Formula & Space group & System & Method & Remark & Result \\
\hline
strontium peroxide & C2/c, monoclinic & Sr monovacancy (V_Sr) & r2SCAN with HSE06 band edges & further charges may be stable & number of unpaired spins in charge state 0 2; number of unpaired spins in charge state -1 1; number of unpaired spins in charge state -2 0.00 \\
LiCaSb & Pnma & (001) surface, ending in Li over Sb, from the bulk band edges & DFT (r2SCAN) & - & ionization potential 2.74 eV \\
TiRuSi(100) slab & Pnma, orthorhombic & Ti termination above Ru & DFT (r2SCAN) & - & surface energy σ 2.51 J/m² \\
Zn2VN3 & Cmc2_1, orthorhombic & N antisite on the Zn site (N_Zn) & hybrid DFT (HSE06) & - & (2+/3+) triple donor level above the valence band 0.76 eV; (2+/3+) triple donor level below the conduction band 1.59 eV \\